{"formula": "ordered MgTe₀.₇₅Se₀.₂₅", "sg": "P6₃mc, no. 186", "xc": "DFT-PBEsol", "mean κ_lat (T = 300 K) [W m-1 K-1]": 5.619, "κ_L perpendicular to c at 300 K [W m-1 K-1]": 5.231, "lattice thermal conductivity in the c direction at 300 K [W m-1 K-1]": 6.393, "isotropic average of the lattice thermal conductivity tensor at 300 K in the absence of isotopic disorder [W m-1 K-1]": 5.767}
{"formula": "InGa7P8", "sg": "R3m", "xc": "PET-OMat-S+D3(BJ) (machine-learned potential)", "mean κ_lat (T = 300 K) [W m-1 K-1]": 38.81, "κ_L perpendicular to c at 300 K [W m-1 K-1]": 46.64, "lattice thermal conductivity in the c direction at 300 K [W m-1 K-1]": 23.14, "isotropic average of the lattice thermal conductivity tensor at 300 K in the absence of isotopic disorder [W m-1 K-1]": 41.39}
{"formula": "LiTiPtIn", "sg": "F4̄3m, no. 216", "xc": "DFT-r2SCAN", "mean κ_lat (T = 300 K) [W m-1 K-1]": 7.788, "isotropic average of the lattice thermal conductivity tensor at 300 K in the absence of isotopic disorder [W m-1 K-1]": 7.859}
{"formula": "ordered In₀.₅Al₀.₅N", "sg": "R3̄m, no. 166", "case": "under an applied pressure of 3 GPa", "xc": "DFT-r2SCAN", "remark": "doubtful", "mean κ_lat (T = 300 K) [W m-1 K-1]": 15.44, "lattice thermal conductivity in the c direction at 300 K [W m-1 K-1]": 16.28, "isotropic average of the lattice thermal conductivity tensor at 300 K in the absence of isotopic disorder [W m-1 K-1]": 15.46}
{"formula": "LiZrPtTl", "sg": "F4̄3m, no. 216", "xc": "PET-OMat-S (machine-learned potential)", "mean κ_lat (T = 300 K) [W m-1 K-1]": 4.364, "isotropic average of the lattice thermal conductivity tensor at 300 K in the absence of isotopic disorder [W m-1 K-1]": 4.428}
{"formula": "YNbO₄", "sg": "I4₁/amd, no. 141", "xc": "DFT-r2SCAN", "mean κ_lat (T = 300 K) [W m-1 K-1]": 3.571, "κ_L perpendicular to c at 300 K [W m-1 K-1]": 3.461, "lattice thermal conductivity in the c direction at 300 K [W m-1 K-1]": 3.792, "isotropic average of the lattice thermal conductivity tensor at 300 K in the absence of isotopic disorder [W m-1 K-1]": 3.573}
{"formula": "ordered Mg₀.₅Zn₀.₅O", "sg": "P4/mmm, no. 123", "case": "+1.5% [110] uniaxial strain", "xc": "DFT-r2SCAN", "mean κ_lat (T = 300 K) [W m-1 K-1]": 17.15, "κ_L perpendicular to c at 300 K [W m-1 K-1]": 17.59, "lattice thermal conductivity in the c direction at 300 K [W m-1 K-1]": 16.27, "isotropic average of the lattice thermal conductivity tensor at 300 K in the absence of isotopic disorder [W m-1 K-1]": 17.58}
{"formula": "MgZn₂Te₃", "sg": "Cmc2₁, no. 36", "xc": "PET-OMat-S (machine-learned potential)", "mean κ_lat (T = 300 K) [W m-1 K-1]": 7.837, "isotropic average of the lattice thermal conductivity tensor at 300 K in the absence of isotopic disorder [W m-1 K-1]": 8.039}
{"formula": "ordered NaMgSb₀.₅As₀.₅", "sg": "P4/nmm, no. 129", "case": "m/n superlattice, m = 2, n = 2", "xc": "DFT-r2SCAN", "mean κ_lat (T = 300 K) [W m-1 K-1]": 1.785, "κ_L perpendicular to c at 300 K [W m-1 K-1]": 2.252, "lattice thermal conductivity in the c direction at 300 K [W m-1 K-1]": 0.852, "isotropic average of the lattice thermal conductivity tensor at 300 K in the absence of isotopic disorder [W m-1 K-1]": 1.843}
{"formula": "Ga2O3", "sg": "R3m", "xc": "PET-OMat-S (machine-learned potential)", "mean κ_lat (T = 300 K) [W m-1 K-1]": 5.818, "κ_L perpendicular to c at 300 K [W m-1 K-1]": 5.765, "lattice thermal conductivity in the c direction at 300 K [W m-1 K-1]": 5.924, "isotropic average of the lattice thermal conductivity tensor at 300 K in the absence of isotopic disorder [W m-1 K-1]": 5.841, "lab value": "Ga2O3 (β, C2/m): thermal conductivity = 21 W/(m K)"}
{"formula": "ordered LiMg₀.₅Zn₀.₅As", "sg": "P4̄m2, no. 115", "case": "m/n superlattice, m = 2, n = 2", "xc": "PET-OMat-S (machine-learned potential)", "mean κ_lat (T = 300 K) [W m-1 K-1]": 3.966, "κ_L perpendicular to c at 300 K [W m-1 K-1]": 4.521, "lattice thermal conductivity in the c direction at 300 K [W m-1 K-1]": 2.854, "isotropic average of the lattice thermal conductivity tensor at 300 K in the absence of isotopic disorder [W m-1 K-1]": 4.049}
{"formula": "β-SrCN2", "sg": "R-3m", "xc": "DFT-PBEsol", "mean κ_lat (T = 300 K) [W m-1 K-1]": 8.184, "κ_L perpendicular to c at 300 K [W m-1 K-1]": 7.764, "lattice thermal conductivity in the c direction at 300 K [W m-1 K-1]": 9.025, "isotropic average of the lattice thermal conductivity tensor at 300 K in the absence of isotopic disorder [W m-1 K-1]": 8.208}